Computed values

a free-standing (101) film of 12 cation layers cut from polar orthorhombic (Pca21) HfO2, polar axis c, bare | r²SCAN+rVV10 (remark: not checked against measurements; it may have no barrier to the lower form; only metastable) | vacuum level at the polarization's positive face minus that at its negative face -4.11 eV